ramsdellite titanium(IV) oxide, Mn atom occupying a Ti lattice site, substitution level 1/16 by HSE -> calculated widest gap in the density of states around EF 3.591 eV, calculated HOMO-LUMO gap 3.591 eV, total spin moment per cell 3 μB, largest local spin magnetic moment μ_spin 2.754 μB; vs lab value: undoped TiO2 (phase not stated): band gap 3.0 eV (bulk)
CaMnCl4, Al atom occupying a Mn lattice site in a sheet, substitution level 1/6 by r²SCAN -> conduction band minimum below the vacuum level 3.41 eV
YSc2In2N5 in R3m by r²SCAN -> calculated widest gap in the density of states around EF 1.134 eV, calculated HOMO-LUMO gap 1.134 eV
Pb5Sn2Se7 in Immm, neutral missing Se atom (site 3 of 4), supercell of 28 atoms by r2SCANh -> calculated widest gap in the density of states around EF 0.328 eV, calculated HOMO-LUMO gap 0.328 eV
Sc4BBi2 in I4/mmm, Si atom occupying a Bi lattice site, substitution level 1/10 by r²SCAN -> electronic DOS in a window of about ±0.4 eV centered on the Fermi energy 0.557 states/eV per atom
Pd2CuIn in I4/mmm, (100) surface plane, d_slab = 6.1 Å by r²SCAN -> electronic DOS in a window of about ±0.2 eV centered on the Fermi energy 0.341 states/eV per atom
Ta3Si in I-4, (100) surface plane, d_slab = 10.2 Å by HSE -> electronic DOS in a window of about ±0.2 eV centered on the Fermi energy 0.506 states/eV per atom
Ag2ZnSnS4 in I-42m, Nb substituting for Sn, 1 in 4 by HSE -> calculated HOMO-LUMO gap 0.682 eV, total spin moment per cell 0.999 μB, largest local spin magnetic moment μ_spin 0.738 μB
Pd2Ni3 in R-3m by EAM (force field) (remark: without LO-TO splitting) -> highest phonon wavenumber at q = 0 (without LO–TO splitting) 285 cm⁻¹
TiAs in P213, (001) surface, 7.5 Å film by r2SCAN+SOC -> electronic DOS in a window of about ±0.4 eV centered on the Fermi energy 0.850 states/eV per atom
ordered HfSb0.5As0.25P0.25 in P-3m1, (11-20) surface plane, d_slab = 3.8 Å by HISS -> electronic DOS in a window of about ±0.2 eV centered on the Fermi energy 0.361 states/eV per atom
MnCoPd6 in P4/mmm, neutral missing Pd atom (next to 4 Mn and 8 Pd), supercell of 32 atoms by GGA-PBEsol -> electronic DOS in a window of about ±0.4 eV centered on the Fermi energy 1.122 states/eV per atom, degree of spin polarisation around EF -34.49 %, total spin moment per cell 30.73 μB, largest local spin magnetic moment μ_spin 3.958 μB
YB6 (yttrium hexaboride) in Pm-3m, Ru atom occupying an Y lattice site, substitution level 1/8 by optB88-vdW -> electronic DOS in a window of about ±0.4 eV centered on the Fermi energy 0.122 states/eV per atom
BeGaAlSe4 in I-4, Pb atom occupying an Al lattice site, substitution level 1/8 by vdW-DF-cx (remark: doubtful: it includes the strain energy of another functional's geometry) -> ΔE_sub 2.42 eV
Ta2VO6 in P42/mnm, Se atom occupying an O lattice site (site 2 of 2), substitution level 1/24 by GGA-PBEsol (remark: not the ground state) -> ΔE_sub 5.86 eV
K2HgSnSe4 in I-42m, (100) surface, 12.0 Å film by LAK (remark: doubtful: it includes the strain energy of another functional's geometry) -> E_surf 0.24 J/m²